{"formula": "FeZnRb5CsO5", "sg": "Cm", "xc": "r²SCAN+U", "b-axis hole effective mass [m0]": 48}
{"formula": "intermetallic BaMg2Ag2In2", "sg": "R-3m", "xc": "r2SCAN", "ε2^inter(3 eV)": 12, "ε2^inter(5 eV)": 2.6}
{"formula": "lanthanum platinum silicide (La2Pt5Si)", "sg": "Imm2", "xc": "r2SCAN", "silicon electric field gradient (Vzz) [×10²¹ V/m²]": -1.84, "ηQ(Si)": 0.90}
{"formula": "intermetallic CaHfPt2", "sg": "P4/mmm", "xc": "r2SCAN", "ħω_p (intraband, unscreened) [eV]": 5.46, "minimum unscreened plasma energy over polarizations [eV]": 4.89, "ħω of the lowest plasmon [eV]": 12.52, "−ε1/ε2 at 633 nm": 0.61, "solar absorptance of an opaque sample [%]": 39, "luminous transmittance of a 10 nm thick film [%]": 45}
{"formula": "titanium niobium germanide (Ti3Nb2Ge4)", "sg": "Pnma", "xc": "r2SCAN", "nearest-neighbour bond length d(Ti–Ge) [Å]": 2.50, "shortest Ge–Ge distance [Å]": 2.52, "nearest-neighbour bond length d(Nb–Ge) [Å]": 2.72}
{"formula": "intermetallic Ca2Pd5Ga4", "sg": "Fmmm", "xc": "r2SCAN", "lightness in the CIE L*a*b* color space": 82, "CIELAB a* (+ red, − green)": -1, "CIE 1976 b* coordinate": 8, "C*": 8}
{"formula": "ScIrGe2", "sg": "Immm", "xc": "r2SCAN", "average Bader charge of Sc [e]": 1.63, "average Bader charge of Ir [e]": -1.46, "average Bader charge of Ge [e]": -0.09}
{"formula": "Sr2AuSn", "sg": "P4/mmm", "xc": "r2SCAN", "E_f [eV per atom]": -0.72}